Calculated properties

amorphous SiO2 with 4.1 OH/nm², bis(diethylamino)silane adsorbed, surface cell area 1.45 nm² by transition-state theory on rev-vdW-DF2//r²SCAN+rVV10 (remark: not checked against measurements; one patch of a glass that a learned potential made; the reference surface relaxed to a lower form; the slab has a lower form) -> Arrhenius desorption activation energy of the intact molecule at 250 °C 1.02 eV, log10 of the rate coefficient for molecular desorption in s⁻¹ at 150 °C 7.4, log10 of the rate coefficient for molecular desorption in s⁻¹ at 250 °C 9.7, log10 of the rate coefficient for molecular desorption in s⁻¹ at 350 °C 11.3, log10 of the rate coefficient for molecular desorption in s⁻¹ at 450 °C 12.4